Calculations on Rb$_3$Sr$_2$NpTe$_6$ [C2/m, #12] with r2SCAN+rVV10 yield a calculated band gap of 0.41 eV.

Calculations on CaLa$_2$PdIn$_3$Ge$_2$ [Amm2, #38] with r²SCAN yield a calculated band gap of 0.00 eV.